Computed values

gas-phase dissociative ionization e⁻ + FeCpCl(CO) → FeCl(CO)⁺ + Cp + 2 e⁻ by r2SCAN-D4//ωB97X-D3(BJ) (remark: not checked against measurements; a ground state's spin is unsure) → thermochemical threshold at 0 K 11.23 eV
gas-phase dissociative ionization e⁻ + SiH3(tBu) → SiH2(tBu) + H⁺ + 2 e⁻ by CCSD(T)//ωB97X-D3(BJ) (remark: not checked against measurements) → thermochemical threshold at 0 K 17.54 eV